Simulation summary

CaVO2H (space group P4/mmm) | HSE06 | crystallographic density D<sub>x</sub> 3.895 g/cm^3 | ⟨d<sub>NN</sub>⟩ 2.000 angstrom | unit-cell edge length a 3.887 angstrom | lattice parameter c 3.499 angstrom | average distance from the Ca site to its 12 nearest neighbors 2.660 angstrom
La<sub>2</sub>LuScO<sub>6</sub> (space group P-6m2) | HSE06 | crystallographic density D<sub>x</sub> 5.111 g/cm^3 | ⟨d<sub>NN</sub>⟩ 2.252 angstrom | unit-cell edge length a 6.034 angstrom | lattice parameter c 6.118 angstrom | average distance from the Lu site to its 6 nearest neighbors 2.248 angstrom